First-principles data

Cr₂MoO₆ in P312, trigonal | DFT (PBE) | density: 5.36 g/cm³ | decomposition energy (negative if stable): 74 meV atom⁻¹ | cohesive energy of the solid: 5.60 eV atom⁻¹
MgAu₂Ga in P6₃/mmc, hexagonal | DFT (r2SCAN) | density: 11.20 g/cm³ | decomposition energy (negative if stable): -23 meV atom⁻¹ | cohesive energy of the solid: 3.29 eV atom⁻¹ | density of states at the Fermi level: 0.21 per eV per atom
FeRuO3F2 in Amm2 | DFT (r2SCAN) | density: 4.46 g/cm³ | decomposition energy (negative if stable): 121 meV atom⁻¹ | cohesive energy of the solid: 4.64 eV atom⁻¹ | density of states at the Fermi level: 0.22 per eV per atom
KOsCl₆ in F-43m, cubic | r²SCAN+rVV10 | density: 3.26 g/cm³ | cohesive energy of the solid: 3.30 eV atom⁻¹
antiperovskite Y3TlC in Pm-3m | DFT (r2SCAN) | density: 6.78 g/cm³ | decomposition energy (negative if stable): -163 meV atom⁻¹ | cohesive energy of the solid: 5.05 eV atom⁻¹ | density of states at the Fermi level: 0.06 per eV per atom
TaO2F in Cmcm | r²SCAN+rVV10 | density: 7.74 g/cm³ | decomposition energy (negative if stable): 62 meV atom⁻¹ | cohesive energy of the solid: 6.94 eV atom⁻¹
CuInGeSe₄ in I-4, tetragonal | r²SCAN+rVV10 | density: 5.35 g/cm³ | decomposition energy (negative if stable): -4 meV atom⁻¹ | cohesive energy of the solid: 3.54 eV atom⁻¹
CoFeBO₄ in Pnma, orthorhombic | DFT (r2SCAN) | density: 4.96 g/cm³ | decomposition energy (negative if stable): 9 meV atom⁻¹ | cohesive energy of the solid: 5.72 eV atom⁻¹
MgCl2 in Pa-3 | vdW-DF-cx | density: 2.61 g/cm³ | decomposition energy (negative if stable): 94 meV atom⁻¹; vs observed: MgCl2 (chloromagnesite, R-3m): density = 2.333 g/cm³ (X-ray)
MoBr2Cl in Fddd | r²SCAN+U+rVV10 | density: 4.34 g/cm³ | decomposition energy (negative if stable): 4 meV atom⁻¹
Co₃Zn in Pm-3m, cubic | DFT (r2SCAN) | density: 8.80 g/cm³ | decomposition energy (negative if stable): 94 meV atom⁻¹ | cohesive energy of the solid: 3.85 eV atom⁻¹ | density of states at the Fermi level: 0.93 per eV per atom
LaTh₂H₆ in P-3m1, trigonal | r²SCAN+rVV10 | density: 8.04 g/cm³ | cohesive energy of the solid: 4.11 eV atom⁻¹ | density of states at the Fermi level: 0.187 per eV per atom